* Cu4InGaAl2S8 (Amm2), +2% uniaxial strain along [100]: HSE06 calculated smallest direct gap 1.860 eV
* Mg1 Se2 Sn1 (Pmmn): HSE06 calculated smallest direct gap 1.430 eV, median energy of the optical transitions 3.169 eV
* C2H7N3O2 (P-1), at 2 GPa: HSE06+D3 calculated smallest direct gap 5.098 eV
* AgC5N6H3 (P21/c), -1.2% uniaxial strain along [001]: DD-r2SCANH calculated smallest direct gap 4.277 eV
* C1 K1 N5 O2 (P21/c): HSE12 calculated smallest direct gap 4.693 eV
* Ca1 O3 Pd1 (P63mc): r2SCANh calculated smallest direct gap 3.086 eV
* Ca2 Cs1 K1 Sb2 (P4mm): WC calculated smallest direct gap 1.484 eV
* cubic antiperovskite Ca3SnO: QSGW calculated smallest direct gap 0.792 eV
* Ge5 S2 Se2 Te1 (R3m): HSE06 calculated smallest direct gap 0.939 eV
* WSe2 (P-6m2), +3.6% shear strain between [11-20] and [1-100]: HSE06 calculated smallest direct gap 1.971 eV; vs lab value: unstrained WSe2 (2H, P63/mmc): smallest direct gap = 1.78 eV (single crystal, 117 K, A exciton series limit, n = 2 to 5, thickness above 200 nm, exciton absorption series)
* Cd2Mg4Se3Te3 (P3m1): M06-SX calculated smallest direct gap 1.686 eV
* Cd4 O8 Si1 Sn1 (P2/m), at 6 GPa: LDA calculated smallest direct gap 0.871 eV